amorphous Si3N4 with 4.3 NH2 and 4.3 NH per nm², reaction N-H* + HfCl4 → N-HfCl3* + HCl at a full inhibitor layer of benzenethiol (bound by PhSH + NH2* → C6H5S* + NH3; 3.4 per nm²), less one molecule per cell,, 1.16 nm² cell; HSE06-D3(BJ)//r2SCAN+rVV10 (remark: not checked against measurements; its edge-sharing tetrahedra may be unusually reactive; one patch of a glass that a learned potential made; the slab has a lower form); apparent barrier (transition state vs. separated reactants) -0.09 eV; ETS − EIS, with the adsorbed state as initial state (IS) 1.46 eV; TS energy on the inhibited surface relative to that on the uninhibited surface, each at its best site 1.41 eV; E(adsorbed products) − E(separated reactants) -0.63 eV; reaction energy from the separated reactants to the separated products -0.19 eV